| compound | symmetry | theory | lowest optical phonon at the zone centre (negative if imaginary) [cm⁻¹] |
|---|---|---|---|
| ordered Zr₀.₅Ti₁.₅Ge | I4mm, no. 107 | HSE06 | 117.9 |